HSE06 predicts that interstitial C paired with a substitutional Pt atom in Si (charge -1, spin 1/2, about Cs symmetry, nucleus: Si with 4 Si at 2.34 to 2.36 Å, 5.27 Å from the atom with the most spin, mean of 2 alike) (remark: the isotropic part lacks core polarization) has a ²⁹Si isotropic hf coupling (A<sub>xx</sub> + A<sub>yy</sub> + A<sub>zz</sub>)/3 of -13.3 MHz and an axial spin-dipolar term b of the ²⁹Si A-tensor (A∥ = a<sub>iso</sub> + 2b) of -1.43 MHz.